Calculated properties

Calculations on the first transition state in the aqueous cleavage of the Si-O bond of Si(OH)3-OAl(OH)2(H2O) (a cluster model of a silicate of Al) by acid hydrolysis with H3O⁺ (3 further explicit waters, etchant at 1 mol/L, associative path; at this point: Si-O forms and 2 H transfers) with B3LYP-D4/C-PCM yield a Si(central)–O(leaving) bond length of 1.733 Å, a magnitude of the imaginary vibrational frequency of 126 cm^-1, a forming Si–O bond distance of 2.268 Å and a ∠(incoming group···central atom–leaving group) of 177 degrees. Calculations on the third transition state in the aqueous cleavage of the Si-O bond of Si(OH)2-O in the ring Si(OH)2O(Si(OH)2O) (a cluster model of strained SiO2) by H3PO4 (3 further explicit waters, etchant at 1 mol/L, associative path; at this point: Si-O breaks and 3 H transfers) with B3LYP-D4/C-PCM yield a Si(central)–O(leaving) bond length of 1.916 Å and a magnitude of the imaginary vibrational frequency of 554 cm^-1. Calculations on the third intermediate in the aqueous cleavage of the Si-O bond of SiF3-OAs(OH)2 (a cluster model of arsenic-doped oxide) by HF (3 further explicit waters, etchant at 1 mol/L, associative path; at this point: adduct) with B3LYP-D4/C-PCM yield a Si(central)–O(leaving) bond length of 1.878 Å. With B3LYP-D4/C-PCM, we obtain for the second transition state in the aqueous cleavage of the Si-O bond of Si(OH)F2-OSi(OH)3 (a cluster model of SiO2) by water (helped by H3PO4) (3 further explicit waters, etchant at 1 mol/L, associative path; at this point: H transfer) a Si(central)–O(leaving) bond length of 1.671 Å and a magnitude of the imaginary vibrational frequency of 359 cm^-1.